Computed values

[PBE0-D3(BJ)/SMD//B3LYP-D4 with no outer waters] aqueous conversion of [InF(H2O)5]²⁺ (octahedral, singlet) to [InF(H2O)7]²⁺ (dodecahedral, singlet), mass-balanced with liquid-phase water (remark: not checked against measurements): standard free energy change ΔG° at 25 °C = 45.5 kJ mol⁻¹
[HSE06 on r²SCAN geometries] amorphous In-Ga-Zn oxide (In:Ga:Zn = 3:1:1), O atom (bonded to 3 In and 1 Ga at 1.88 to 2.33 Å), defect-free, quenched sample 1 (remark: such values missed their lab check; a learned potential made the glass): ¹⁷O quadrupolar coupling constant C_Q = 3.51 MHz
[transition-state theory on rev-vdW-DF2//r²SCAN+rVV10] Mo(110) (clean surface), reaction benzotriazole → C6H5N3* (with its ring open), 1.12 nm² supercell, gas pressure 10 Pa (remark: this method missed its lab check on sticking probabilities): Arrhenius activation energy at 250 °C, relative to the adsorbed state = 0.10 eV, log10 of the surface reaction rate constant relative to the adsorbed state, k in s⁻¹, T = 250 °C = 12.3, log10 of the back-reaction rate constant in s⁻¹ at 250 °C = 3.7, log10 of the fraction of impinging molecules that react at 250 °C = 0.0
[RPBE + harmonic transition-state theory on rescaled rev-vdW-DF2 geometries and vibrations] N out-diffusion at Si-terminated NiSi2(111), 2.0 N atoms/nm², from the lowest-energy site at a depth of 2.58–5.16 Å to the lowest-energy site within 2.58 Å below the surface (remark: not checked against measurements; a whole plane shifted sideways, so it may depend on the slab's size; a lower minimum on the inner side makes the barrier from there higher): log₁₀(k/s⁻¹) at 200 °C = 8.8, log₁₀(k/s⁻¹) at 300 °C = 9.5, log₁₀(k/s⁻¹) at 400 °C = 10.0
[r2SCAN] a-InGaO (In:Ga = 3:1), In atom (with a share of the trapped electrons; neighbours O at 2.08, 2.22, 2.26 and 2.29 Å; nearest metal In at 2.88 Å; 1.91 Å from the defect) at an O vacancy (charge 0; the missing O was bonded to 3 In and 1 Ga; nearest metals In at 1.9 Å, In at 2.2 Å, In at 2.5 Å, Ga at 3.1 Å and Ga at 3.5 Å) (remark: not checked against measurements; a learned potential made the glass; it may ionize in a larger cell; includes a lasting rearrangement of the glass; with the core hole its sign may differ): initial-state In 1s core-level binding energy shift relative to the In average in the defect-free film = 0.20 eV, ΔEB(In 1s, initial state) with respect to the same site in the defect-free cell = -0.41 eV
[r²SCAN+rVV10] wz-AlN with a cation-site Gd concentration of 33.3%, (0001) film, εxx = εyy = -1%, single SQS cell (Al32Gd16N48): mean Born effective charge of aluminum at right angles to the c axis = 2.63 e, mean Z*zz of Al (z ∥ c) = 2.74 e, mean Born effective charge of gadolinium at right angles to the c axis = 3.23 e, mean Z*zz of Gd (z ∥ c) = 3.35 e, mean Born effective charge of nitrogen at right angles to the c axis = -2.83 e, mean Z*zz of N (z ∥ c) = -2.94 e
[r²SCAN with half a core hole] amorphous InGaZnO4 (cooled at 270 K/ps), O atom (neighbours Zn at 1.98 Å (which has 4 O), Zn at 1.99 Å (5 O), In at 2.04 Å (4 O), Zn at 2.18 Å (4 O); 3.21 Å from the defect) at an O vacancy (charge +2; the missing O was bonded to 2 In and 1 Ga; nearest metals Ga at 1.9 Å, In at 2.4 Å, In at 2.6 Å, Ga at 3.5 Å and Ga at 3.5 Å), 1 eV broadening, energy scale calibrated to ZnO's measured peak (remark: such values missed their lab check; a learned potential made the glass): O K-edge absorption threshold (taken at a cross-section of 0.25 Mb) = 530.44 eV, O K-edge XAS centroid (528–548 eV) = 538.66 eV, O K-edge XANES peak energy (peak 1 of 4) = 534.9 eV, energy of the 2nd of 4 maxima in the oxygen K-edge X-ray absorption spectrum = 537.8 eV, O K-edge XANES peak position (peak 3 of 4) = 540.8 eV, O K-edge NEXAFS peak position (4th of 4) = 544.1 eV
[harmonic transition-state theory on RPBE//rev-vdW-DF2] MoO(NH3)* → MoO* + NH3* on the Mo/N-terminated β-Mo2N(001) surface (remark: the program warned about an electronic state): log10 of the reverse rate coefficient in s⁻¹ per surface site at 300 °C, for unit coverages of the reacting species = 5.3